Within PBEsol, Hf₃Al₃C₅ (P6₃/mmc, hexagonal) is found to have a mean atomic volume of 11.8 Å3/atom.
Within PBEsol, TaNb3As2P2 (Pmm2) (+2.4% uniaxial strain along [001]) is found to have a mean atomic volume of 16.5 Å3/atom.
Within r2SCAN+D3(BJ), ordered Mg₀.₅Cd₀.₅S (R-3m, rhombohedral) is found to have a mean atomic volume of 18.7 Å3/atom.
ordered Hg₀.₅Zn₀.₅S (R3m, rhombohedral) (+3% biaxial strain in the (0001) plane, other dimensions held) was studied in PBE (remark: without LO-TO splitting), where its highest phonon wavenumber at q = 0 (without LO–TO splitting) equals 287 cm-1.
Cd₃SeTe₂ (I-4m2, tetragonal) (+1.6% biaxial strain in the (001) plane) was studied in PBEsol, where its lattice parameter a equals 4.579 angstrom, its unit cell dimension c equals 18.55 angstrom, its mass density equals 5.733 g/cm³, its ⟨dNN⟩ equals 2.743 angstrom, its shortest Se–neighbor distance in the first coordination shell equals 2.681 angstrom and its d_max from Se to its first coordination shell equals 2.681 angstrom.
KNa₂SbI₆ (P4/m, tetragonal) was studied in PBE, where its mass density equals 3.391 g/cm³, its ⟨dNN⟩ equals 3.162 angstrom, its lattice parameter a equals 8.770 angstrom, its unit cell dimension c equals 6.166 angstrom and its mean distance between the potassium site and the 6 closest atoms equals 3.450 angstrom.
Within HSE06@PBE, SrCaNCl (R3m, rhombohedral) (+3.6% biaxial strain in the (0001) plane, other dimensions held) is found to have a computed VBM–CBM gap of 3.04 eV.
GaAlNSb (R3m) was studied in PBE, where its mean atomic volume equals 19.8 Å3/atom.